{"compound": "W2S3Se", "system": "isolated sheet, biaxial in-plane strain ε = +2%", "method": "Stillinger-Weber (force field)", "strain-induced change in total energy [meV per atom]": 10.71, "average in-plane stress σ_2D (+ tensile, − compressive) [N/m]": 2.821}
{"compound": "LaLuAl2O6", "space_group": "P-3m1", "system": "+1.5% isotropic strain within the (11-20) plane", "method": "GGA-PBE", "direction-averaged hole mass m_h (harmonic mean) [m_0]": 1.900, "strain-induced change in total energy [meV per atom]": 3.535, "mean in-plane stress σ_∥ (positive = tensile) [GPa]": 3.092}
{"compound": "CuVOSe", "space_group": "Pmm2", "method": "GGA-PBEsol", "density [g/cc]": 6.027, "avg. NN distance r_NN [Å]": 2.043, "lattice parameter a [Å]": 3.548, "b-axis lattice constant [Å]": 3.759, "c [Å]": 4.327, "⟨d_NN⟩ (O site, 4-fold coordination) [Å]": 1.968}
{"compound": "TiO2", "space_group": "P3_221", "system": "fixed SnO2 cell", "method": "LDA+U", "remark": "doubtful", "m_e* [m_0]": 3.11, "experiment": "unstrained TiO2 (anatase, I41/amd): electron mass = 1 m_e (smallest effective mass, slightly oxygen-deficient)"}
{"compound": "rock-salt SnAs", "space_group": "Fm-3m", "method": "GGA-PBEsol", "density of states N(E) averaged over approximately E_F ± 0.2 eV [states/eV per atom]": 0.310, "average Fermi velocity [10⁵ m/s]": 15.17, "Voigt–Reuss–Hill shear modulus [GPa]": 36.49, "aggregate Young's modulus Y (VRH) [GPa]": 93.55, "C11 [GPa]": 162.5, "C12 [GPa]": 25.96}
{"compound": "PtPd2NiGe2", "space_group": "P-4m2", "method": "MACE-MPA-0 (machine-learned potential)", "Voigt–Reuss–Hill shear modulus [GPa]": 33.60, "aggregate Young's modulus Y (VRH) [GPa]": 94.35, "C11 [GPa]": 184.5, "C12 [GPa]": 158.0, "C13 [GPa]": 132.5, "C33 [GPa]": 270.3}
{"compound": "SnGeSe2", "space_group": "Pmc21", "system": "+1.5% biaxial strain in the (001) plane, other dimensions held", "method": "rev-vdW-DF2", "avg. NN distance r_NN [Å]": 2.644, "minimum first-shell distance around Se [Å]": 2.557, "longest Se bond length in the first coordination shell [Å]": 2.834}
{"compound": "MnRh6Co", "space_group": "P-6m2", "method": "GGA-PBE", "density of states N(E) averaged over approximately E_F ± 0.2 eV [states/eV per atom]": 1.411, "spin polarisation in the vicinity of the Fermi level [%]": -20.61, "highest spin magnetic moment among all atomic sites [μB]": 3.039}